DFT results

CuHgBeAlTe4 in I-4 was studied in r2SCAN+rVV10, where its ρ$_{calc}$ equals 6.15 g/cm^3, its energy relative to competing phases equals 6 meV per atom and its atomization energy per atom equals 3.16 eV/atom.
Hf3IrSi3 in C2/m was studied in r2SCAN, where its ρ$_{calc}$ equals 11.60 g/cm^3, its energy relative to competing phases equals 44 meV per atom, its atomization energy per atom equals 6.69 eV/atom and its total density of states (TDOS) at E$_{F}$ equals 0.42 per eV per atom.
Na7Li in Fm-3m was studied in r2SCAN, where its ρ$_{calc}$ equals 0.98 g/cm^3, its energy relative to competing phases equals 17 meV per atom, its atomization energy per atom equals 1.12 eV/atom and its total density of states (TDOS) at E$_{F}$ equals 0.46 per eV per atom.
Within r2SCAN, Ta$_{2}$C in P3m1, No. 156 is found to have a ρ$_{calc}$ of 14.95 g/cm^3, an energy relative to competing phases of 42 meV per atom, an atomization energy per atom of 8.50 eV/atom and a total density of states (TDOS) at E$_{F}$ of 0.24 per eV per atom. Measurements on Ta2C (hexagonal) find a cohesive energy of 8.58 eV per atom (atomization energy from thermochemical data at 298 K). Measurements on Ta2C (phase not stated) find a density of 15.1 g/cm³ (298 K, specific gravity relative to water).